Calculated properties

crystal	space group	system	functional	result
rhombohedral barium indium nitride Ba6In5N	No. 167	(10-11) slab, terminated by Ba over In	r2SCAN meta-GGA	work function 2.53 eV
C38-type manganese aluminum germanide	-	(100) slab, terminated by MnAlGe over MnAlGe	r2SCAN meta-GGA	work function 4.60 eV
rhombohedral HgGa4Sb4Te	No. 160	Li-for-Hg substitution (Li_Hg), in the growth regime where the defect forms most readily	r²SCAN+rVV10 with HSE06 band edges	formation energy with Fermi level at valence band top (charge 0) 0.57 eV; formation energy with Fermi level at valence band top (charge -1) 0.59 eV
monoclinic SrTe2F10	No. 15	interstitial F (F_i)	r²SCAN+rVV10 with HSE06 band edges	transition level above valence band (0/-1) 3.04 eV; transition level below conduction band (0/-1) 3.51 eV